Calculated properties

* CsAgC2 (space group P42/mmc): DD-r²SCANH calculated widest gap near the Fermi level 4.892 eV, calculated gap between filled and empty levels 4.892 eV
* Ge1 Sc6 Te5 (space group C2/m, No. 12): r2SCAN meta-GGA lattice constant a 7.155 Å, lattice constant b 12.40 Å, lattice constant c 7.154 Å, density 5.442 g/cm³, mean distance to the nearest neighbour 2.773 Å, β of the conventional cell 109.5 °
* Fe1 La2 Ru3 (space group R-3m, No. 166), v_Ru^0 defect, cell size N_atoms = 24: optB86b-vdW density of states within about 0.4 eV of the Fermi level 1.148 states/eV per atom, spin polarisation near the Fermi level -20.45 %, net spin moment of the cell 9.494 μB, largest spin moment on one atom 2.284 μB
* Ge2 Rh3 Zr1 (space group P63/mmc, No. 194): DFT (PBEsol) density of states within about 0.4 eV of the Fermi level 0.356 states/eV per atom
* Co1 Pt2 (001) surface (space group I41/amd, No. 141), thickness t = 22.9 Å: HSE06 hybrid DFT (remark: doubtful: it includes the strain energy of another functional's geometry) surface energy 2.19 J/m2
* Ba2 Fe3 O9 Sr1 (space group P-3m1, No. 164): r²SCAN+rVV10 (remark: doubtful: it includes the strain energy of another functional's geometry) formation energy -2.30 eV/atom
* N2 Pt1 Y2 (space group I4/mmm, No. 139): DFT (PBEsol) density of states within about 0.4 eV of the Fermi level 0.180 states/eV per atom
* Ga1 Hg3 I3 In2 Te3 (space group P31m, No. 157): MACE-MPA-0+D3(BJ) (machine-learned potential) formation energy -0.40 eV/atom
* Al2 N3 Ti5 (space group R-3m, No. 166), Al_Ti^0 defect (site 2 of 3), 40-atom simulation cell, with respect to the elemental phases: DFT-LDA (remark: doubtful: it includes the strain energy of another functional's geometry) formation energy 2.14 eV
* As2 Sr4 Te1 (space group I41/amd, No. 141), Te_As^0 defect, 28-atom simulation cell, with respect to the elemental phases: SevenNet-0 (machine-learned potential) formation energy -1.27 eV
* Co1 Fe1 Si1 (010) surface (space group Pnma, No. 62), thickness t = 5.6 Å: HISS (remark: doubtful) work function 4.64 eV
* Li3 O4 Ru1 (space group P2/c, No. 13), v_O^0 defect (next to 4 Li and 2 Ru), cell size N_atoms = 32: BEEF-vdW net spin moment of the cell 0.000 μB, largest spin moment on one atom 1.875 μB